Q: What does HSE give for Ba4Zr3O10 [I4/mmm] (at 8 GPa)?
A: The calculated band gap is 4.81 eV.

Task: estimate the DSH result for Sn₂CdO₂I₂ [C2/m] (same cell size and shape as Pb₂CdO₂I₂).
Answer: calculated band gap 2.69 eV

Q: What does HSE give for LaPdCuLi [R3m] (+2.4% shear deformation between [112̄0] and [11̄00])?
A: The calculated band gap is 0.00 eV.

Q: What does SG4 give for NiPtBi3 [P21/m] (+0.75% uniaxial strain along [001])?
A: The calculated band gap is 0.00 eV.

Q: What does r2SCAN-L give for Sc3InGa2N6 [Amm2]?
A: The calculated band gap is 1.08 eV.

Task: estimate the GW (G0W0 from PBE) result for SrPbPCl [Pmm2].
Answer: calculated band gap 1.19 eV

Q: What does r²SCAN give for Pd5Zn3 [Cmmm] (+3% biaxial strain in the (010) plane)?
A: The calculated band gap is 0.00 eV.

Q: What does HSE give for lanthanum zirconate [C2/m] (biaxial ε∥ = -1.5%, (001) plane)?
A: The calculated band gap is 5.75 eV.

Task: estimate the r²SCAN result for MgPb₃S₃Se [R3m].
Answer: calculated band gap 0.56 eV

Q: What does HSE give for Hg2Sn2SeTe3 [C2/m]?
A: The calculated band gap is 0.00 eV.

Task: estimate the HSE12s result for FeCoMn [Pnma] (uniaxial [010] strain of +1%).
Answer: calculated band gap 0.00 eV

Q: What does r²SCAN give for yttrium pentaphosphide [P2₁/m] (uniaxial [100] strain of +1%)?
A: The calculated band gap is 0.34 eV.

Task: estimate the DFT-LDA result for RbO₄Cl [P4₂/nmc] (same cell size and shape as CsO₄Cl).
Answer: calculated band gap 5.16 eV

Task: estimate the r2SCANh result for Ba₃AlO₄F [I4/mcm].
Answer: calculated band gap 5.32 eV

Task: estimate the HSE result for NbNi₂Zn₃ [P4/mmm].
Answer: calculated band gap 0.00 eV

Task: estimate the r2SCAN-L result for Co2Ni2AgAl5 [P2/m] (at 4 GPa).
Answer: calculated band gap 0.00 eV